First-principles data

formula  space group  functional  result  experimental value
LaRhP  P63/mmc  PBEsol  ρ_calc 7.56 g/cm³; electronic DOS g(E_F) 0.90 per eV per atom  -
LiTcO4  P2_1/c  r2SCAN  ρ_calc 2.64 g/cm³; formation energy ΔE_cp relative to the most competing phases 12 meV per atom; cohesive energy per atom 4.98 eV atom⁻¹  -
cubic InAs  F-43m  r²SCAN+rVV10  ρ_calc 5.60 g/cm³; formation energy ΔE_cp relative to the most competing phases -274 meV per atom; cohesive energy per atom 3.21 eV atom⁻¹  density = 5.67 g/cm³, cohesive energy = 130 kcal/mol
Li4Fe2Ti2O9  Cmmm  r²SCAN+U  ρ_calc 3.76 g/cm³; formation energy ΔE_cp relative to the most competing phases 56 meV per atom  -